Simulation summary

Formula  Space group  Theory  Remark  Result
LaHCl<sub>2</sub>  P6<sub>3</sub>/mmc  HSE06 hybrid DFT  -  calculated band gap 5.79 eV
SrNdNiO<sub>4</sub>  I4mm  GGA-PBE  -  density 6.54 g/cm³; energy above competing phases -1 meV/atom; states at Fermi level 0.18 per eV per atom
Ni<sub>2</sub>MnGe  Pmma  r2SCAN meta-GGA  -  bulk modulus 170 GPa
PaB12  Fm-3m  GGA-PBEsol  -  volume 8.0 Å³/atom
SrTiF<sub>6</sub>  P-31c  r²SCAN+U  -  net moment 0.00 μB/atom
Fe<sub>9</sub>Ge<sub>3</sub>O<sub>16</sub>  C2  r2SCAN meta-GGA  -  energy of formation -1.58 eV/atom
NdPt<sub>3</sub>Si<sub>2</sub>  Imma  r2SCAN meta-GGA  4f moments left out  net moment 0.05 μB/atom
Fe4Ni5Ge3  Imm2  r2SCAN meta-GGA  -  energy of formation -0.14 eV/atom